crystal & symmetry & case & functional & remark & E$_{form}$ [eV] \\
\hline
Cd2HgS3 & P3m1 & neutral Hg-on-Cd antisite (site 2 of 2), under -1% of biaxial strain in the (0001) plane ({111} on the underlying cubic axes), 24-atom cell, from the pure elements & PBEsol+D3 & doubtful: it includes the strain energy of another functional's geometry & 0.84 \\
Sc4Ir7Si6 & Im-3m & neutral Sc-on-Si antisite, 34-atom cell, from the pure elements & DFT (r2SCAN) & - & 1.24 \\
AgReO4 & I41/a & neutral Ag vacancy, 24-atom cell, from the pure elements & LAK & doubtful: it includes the strain energy of another functional's geometry & 2.58 \\
Al1 As2 Ga1 In4 P4 & P2, monoclinic & As$_{P}^{0}$, 24-atom cell, chemical potentials of the pure elements & DFT (PBEsol) & - & 0.11 \\
NbW3Se8 & Pmm2 & neutral Se vacancy (site 2 of 4), 24-atom cell, from the pure elements & PET-OMAD-S (machine-learned potential) & doubtful: it includes the strain energy of another functional's geometry & 3.44 \\
alpha-LiAlO$_{2}$ & R$\bar{3}$m, rhombohedral & F$_{i}^{0}$, -0.75% equibiaxial strain in (0001) ∥ cubic {111}, supercell size: 28 atoms, pure elemental reservoirs & DFT (PBE) & doubtful: it includes the strain energy of another functional's geometry & 3.00 \\
MgZn3O4 & P3m1 & neutral O vacancy (site 4 of 8), 48-atom cell, from the pure elements & DFT (PBEsol) & - & 5.39 \\
NaCl-type YBi & - & V$_{Bi}^{0}$, 32-atom supercell, Y-rich conditions & DFT (PBE) & doubtful & 1.03 \\
Bi2 Ge1 Te4 & - & V$_{Te}^{0}$ (next to 3 Bi) in a sheet, 28-atom cell, chemical potentials of the pure elements & PET-OMat-S (machine-learned potential) & - & 1.29 \\
ordered Ga$_{0.5}$Al$_{0.5}$P & R3m, rhombohedral & Ga$_{P}^{0}$ (next to 1 Al and 3 Ga), 28-atom cell, chemical potentials of the pure elements & rSCAN & doubtful: it includes the strain energy of another functional's geometry & 3.20 \\
ordered Ge$_{0.5}$Si$_{0.5}$O$_{2}$ & P2$_{1}$/c, monoclinic & V$_{O}^{0}$ (next to 1 Ge and 2 Si), 36-atom cell, chemical potentials of the pure elements & DFT (PBE) & - & 4.91 \\
Al2 Ga1 In1 N4 & Pmm2, orthorhombic & V$_{Ga}^{0}$, 32-atom cell, chemical potentials of the pure elements & DFT (PBEsol) & - & 7.50 \\